Computed values

At the ωB97X-D3(BJ) level, gaseous MoMeCl4⁺ (triplet, rearranged, cation of: tetrachloro(methyl)molybdenum) shows a Mo–C separation of 3.359 angstrom and a shortest molybdenum–chlorine distance of 2.188 angstrom.
At the ωB97X-D3(BJ) level, gaseous MoEtCl⁺ (quartet, cation of: chloro(ethyl)molybdenum) shows a central atom–ligand distance d(Mo–C) of 2.042 angstrom, a Mo–Cl separation of 2.203 angstrom and a ∠C–Mo–Cl of 114 degrees.